Computed values

Calculations on the step in which adsorbed Ru(CH2CHCHCH2)(CO)3 and adsorbed O react to give adsorbed Ru(CO)3 and adsorbed CH2CHCHCH2O on Ru(0001) with optB88-vdW//rev-vdW-DF2 (remark: this method puts whole depositions too far uphill) yield a reaction energy with each species adsorbed separately of 0.84 eV. With CCSD(T)//ωB97X-D3(BJ), we obtain for the gas-phase DEA channel Te(NH2)2 + e⁻ → Te(NH2) + NH2⁻ (remark: not checked against measurements) a thermochemical threshold Eth(0 K) of 1.60 eV. Calculations on MoCl2 adsorbed on Mo(110) with optB88-vdW//rev-vdW-DF2 (remark: the same calculation in rev-vdW-DF2 missed its lab check) yield an E_form (ref. Mo(s), HCl(g), H2(g)) of -3.10 eV. With optB88-vdW//rev-vdW-DF2, we obtain for the surface reaction SiI3N(C(CH3)(NCH3))(CH3)(ads) → Me-amd(ads) + SiI3(ads) on CoSi2(111) (Si termination) (Me-amd: N,N'-dimethylacetamidinate) (remark: not checked against measurements; a lower, chelated state may have been missed) a reaction energy with each species adsorbed separately of -1.44 eV. Calculations on an O atom (bonded to 1 Ga and 3 Zn at 1.82 to 2.22 Å) in amorphous In-Ga-Zn oxide (In:Ga:Zn = 1:1:2) (defect-free, quenched sample 4) with HSE06 on r2SCAN geometries (remark: such values missed their lab check; a learned potential made the glass) yield a ¹⁷O quadrupolar coupling constant C_Q of -2.78 MHz. Calculations on a vacancy on the gallium sublattice complexed with substitutional germanium on the gallium site (V_Ga–Ge_Ga) in GaN (charge 0, spin 1, about C1 symmetry, nucleus: Ga with 4 N at 1.92 to 1.95 Å, 1.93 Å from the atom with the most spin) with DD-PBE0 on HSE06 geometries yield a ⁶⁹Ga quadrupolar coupling constant CQ of -11.9 MHz and a net spin within the atom's Voronoi cell of -0.002 electrons. Calculations on the electron-attachment-induced cleavage of vapor-phase RhOI into neutral RhO and the atomic iodine anion with ωB97M-V//ωB97X-D3(BJ) (remark: not checked against measurements) yield a thermochemical threshold Eth(0 K) of -0.81 eV. With DD-PBE0 + transition-state theory with r2SCAN prefactors, we obtain for hydrogen interstitial (H_i) in a-In-Ga-Zn-O with In:Ga:Zn = 10:1:1 (independent structural model 7 with 177 atoms) (remark: a learned potential made the glass; the activation energy is too high, to judge by measurements) a log₁₀(D / cm² s⁻¹) in charge state +1 at 100 °C of -18.4, a log₁₀(D / cm² s⁻¹) in charge state +1 at 200 °C of -14.5, a log₁₀(D / cm² s⁻¹) in charge state +1 at 300 °C of -12.1 and a log₁₀(D / cm² s⁻¹) in charge state +1 at 400 °C of -10.4. With r2SCAN+rVV10, we obtain for the etch step (*N)SiF3 + H2O(g) → *NH + SiF3(OH)(g) (H2O breaking the last Si-N back bond; once the site has reacted with 2 HF; the site also has a dative bond to *NH2) on amorphous Si3N4 with 4.3 NH2 and 4.3 NH per nm² (at the Si that starts bonded to F at 1.61, F at 1.61, F at 1.63, N at 1.73 and N at 2.15 Å, whose 1.73 Å bond breaks, 1.16 nm² cell) (remark: this method missed its lab check on barriers; its edge-sharing tetrahedra may be unusually reactive; one patch of a glass that a learned potential made; one site of one small amorphous model; the surface is metastable, as it has a lower form) an activation energy from the adsorbed state of 1.15 eV, an ETS (relative to separated reactants) of 0.69 eV and a backward activation energy Ea,b (adsorbed products as reference) of 1.51 eV. Calculations on Cs3Cu8Se6 (C2/m) (r²SCAN geometry, b < c < a setting) with r2SCAN + Boltzmann transport with a constant mean free path (remark: not checked against measurements) yield a transverse orbital magnetoresistance Δρ/ρ at Bλ = 100 T nm (averaged over three axes) of 2.8 %, a transverse orbital magnetoresistance Δρ/ρ at Bλ = 1000 T nm (averaged over three axes) of 65 %, an orbital contribution to the longitudinal magnetoresistance at Bλ = 100 T nm, averaged over x, y and z of 2.6 % and an orbital contribution to the longitudinal magnetoresistance at Bλ = 1000 T nm, averaged over x, y and z of 49 %. With PBE0-D3(BJ)/SMD//B3LYP-D4, we obtain for the aqueous cleavage of the Si-O bond of Si(OH)2-O in the ring Si(OH)2O(SiH2O)3 (a cluster model of SiO2) by HF (explicit solvation by 3 further H2O, 1 mol dm⁻³ etchant, by an associative mechanism) (remark: this method missed its lab check; the change with temperature is unreliable) a decadic logarithm of the Eyring–Polanyi rate per bond in s⁻¹ at 80 °C with etchant at 1 mol dm⁻³ of 2.6. With transition-state theory on rev-vdW-DF2//r2SCAN+rVV10, we obtain for the ligand transfer F* + HCl → Cl* + HF, which hands Cl to a top Al atom (originally bonded to 3 O and 3 F) on surface-fluorinated α-Al2O3(0001), 15.3 F nm⁻² (1.37 nm² supercell) (remark: r2SCAN+rVV10 missed its lab check on barriers; a lower path may exist) a log10(rate/s⁻¹) per free site, from the gas at 1 Torr and 150 °C of -36.5, a log10(rate/s⁻¹) per free site, from the gas at 1 Torr and 250 °C of -29.0 and a log10(rate/s⁻¹) per free site, from the gas at 1 Torr and 350 °C of -23.9. Calculations on [Ag(C3H4N2)(H2O)2]⁺ = [Ag(C3H4N2)(OH)] + H2O + H⁺ (aqueous) (ligand, in any protonation state: imidazole) with r2SCAN-D4/SMD//B3LYP-D4 with no outer waters and a literature proton hydration energy (remark: the same calculation in ωB97M-V/SMD missed its lab check; the method's mean absolute error on like measurements is 4.0 log units) yield an acid dissociation exponent at 25 °C of 8.0. Calculations on the gas-phase addition MoOF4 + HI → Mo(OH)F4I with transition-state theory with Eckart tunneling on PBE0-D3(BJ)//ωB97X-D3(BJ) (remark: not checked against measurements; may be far slower at low pressure) yield a log10 of the high-pressure-limit rate constant (cm³ molecule⁻¹ s⁻¹) at 100 °C of -27.4, a log10 of the high-pressure-limit rate constant (cm³ molecule⁻¹ s⁻¹) at 200 °C of -24.4, a log10 of the high-pressure-limit rate constant (cm³ molecule⁻¹ s⁻¹) at 300 °C of -22.4 and a log10 of the high-pressure-limit rate constant (cm³ molecule⁻¹ s⁻¹) at 400 °C of -21.0. Calculations on platinum in an interstitial position (Pt_i) in Si (ground-state structure at each charge state q) with DD-r2SCAN yield a charge-state +1 relaxation volume, Fermi level pinned to the valence band edge of 14.9 Å^3, a V_rel (q = +1, EF = CBM) of 12.1 Å^3, a lower bound over defect orientations of the formation energy change per unit tensile biaxial strain in the (001) plane, charge +1, Fermi level at VBM of -132 meV/%, an upper bound over defect orientations of the formation energy change per unit tensile biaxial strain in the (001) plane, charge +1, Fermi level at VBM of -84 meV/%, a dE_f/dε for uniaxial stress ∥ [110] (ε > 0 in tension, q = +1, EF = E_VBM, min. over orientations) of -70 meV/% and a max. dE_f/dε over orientations (uniaxial stress ∥ [110], tensile ε > 0, q = +1, EF = E_VBM) of -19 meV/%. Calculations on the F_O defect in amorphous InGaZnO4 with a low mass density of 5.53 g cm⁻³ (O site with d(O–Ga) = 1.86 Å, d(O–Zn) = 1.96 Å, d(O–In) = 2.11 Å in the defect-free cell) with DD-PBE0 (remark: a learned potential made the glass; not checked against measurements; one site in one model) yield a V_O filling energy per ½F2 (charge 0 vacant, +1 occupied, εF at the CBM, negative if energy is released) of -4.18 eV and a V_O filling energy per ½F2 (charge +2 vacant, +1 occupied, εF at the CBM, negative if energy is released) of -5.18 eV. With rev-vdW-DF2, we obtain for Ni(CH2CHCH2)(CH2CHCH)* → Ni(CH2CHCH2)* + CH2CHCH* on Ni(111) (remark: the saddle has no imaginary mode on a rigid slab) a dTS(Ni-C), breaking bond of 3.12 angstrom, a q_ads(TS), net Bader charge of -0.73 e and a zero-point energy contribution to the forward activation barrier of -0.07 eV. With PBE0-D3(BJ)//ωB97X-D3(BJ), we obtain for the gas-phase dissociative ionization e⁻ + IrCp(C2Me2)(CO) → IrCp(C2Me2) + CO⁺ + 2 e⁻ (C2Me2: 2-butyne) (remark: not checked against measurements) a thermochemical threshold Eth(0 K) of 15.26 eV. Calculations on the Ni + Ni system (two neutral atoms in free space) (ΔE = E_pair − ΣE_atom, lowest electronic state identified) with scalar-relativistic CCSD(T) (remark: not checked against measurements) yield a potential energy of interaction with the atoms 0.6 Å apart of 624.6 eV, a potential energy of interaction with the atoms 0.7 Å apart of 354.1 eV, a potential energy of interaction with the atoms 0.8 Å apart of 212.6 eV, a potential energy of interaction with the atoms 0.9 Å apart of 127.2 eV, a potential energy of interaction with the atoms 1 Å apart of 75.72 eV and a potential energy of interaction with the atoms 1.1 Å apart of 44.89 eV. With GGA-PBEsol, we obtain for h-BN-like Al0.75Sc0.25N with 8.33% Ga substitution on the cation sublattice, layers constrained to be planar (epitaxial constraint: wurtzite-phase (0001), biaxial strain -1%, single quasirandom configuration, Al32Sc12Ga4N48) (remark: not checked against measurements) a ΔE relative to the wurtzite film of 339.5 meV per formula unit. With ωB97M-V/C-PCM//B3LYP-D4, we obtain for the aqueous cleavage of the Ge-Si bond of GeH(OH)2-SiH3 (a cluster model of SiGe) by HF (3 further explicit waters, etchant at 1 mol/L, associative path) (remark: this method missed its lab check; ωB97M-V's barriers for Ge and SiGe are far above those from measured etch rates) an effective activation Gibbs energy at 25 °C (maximum rise above the lowest preceding minimum, reactants included) of 166.9 kJ mol⁻¹ and a decadic logarithm of the Eyring–Polanyi rate per bond in s⁻¹ at 25 °C with etchant at 1 mol dm⁻³ of -16.4. Calculations on an inhibitor layer of butylamine (bound by BuNH2 → C4H10N* + ½ H2) on Cu(111) (clean surface) (surface cell area 1.48 nm²) with rev-vdW-DF2//r2SCAN+rVV10 (remark: r2SCAN+rVV10 missed its lab check on layers' densities and losses; the full layer is unfavourable at 200 °C and 100 Pa) yield a coverage at saturation, defined by site exhaustion or by further molecules gaining over 0.5 eV less than the first of 6.1 molecules per nm². With RPBE on rescaled r2SCAN geometries, we obtain for O trapped at a vacancy of Si in RhSi (Pnma) (O next to 2 Si and 1 Rh, including the vacancy's formation, O taken from O2 gas, removed Si referred to the pure element) (remark: not checked against measurements) a solution energy E_sol excluding zero-point energy of 1.74 eV and a zero-point-corrected dissolution energy (zero-point term from r²SCAN) of 1.76 eV. Calculations on substitutional bismuth on the zirconium site (Bi_Zr) in ZrO2 (Pca2_1) with r2SCAN with HSE06 band edges (remark: this method missed its lab check on levels) yield a no-phonon line energy for electron trapping by the defect in charge state +1 of 3.49 eV, a reorganization energy for electron capture by the q = +1 defect of 1.01 eV, an average phonon energy ⟨ħω⟩ for electron trapping at a defect of charge +1 of 76 meV, a Huang–Rhys factor S (lower bound, electron capture, q = +1) of 13.3, a classical barrier for nonradiative electron capture in the +1 charge state of 1.54 eV and an emission FWHM at 300 K for electron capture in charge state +1 of 0.69 eV.